magnesium iodide (MgI2) (I-42d, No. 122) was studied in HSE06, where its calculated bandgap energy equals 4.65 eV.
Within r²SCAN, Ni1 Si1 Y1 (P4/nmm, No. 129) is found to have a lowest zone-center optical phonon frequency (negative if imaginary) of 107.3 cm^-1.